InSb2O6 (P-31m) by r²SCAN+rVV10, from the Fermi surface -> mean plasma frequency 3.10 eV
Th2Te3 (Pnma) by r²SCAN+rVV10, from the Fermi surface -> mean plasma frequency 1.15 eV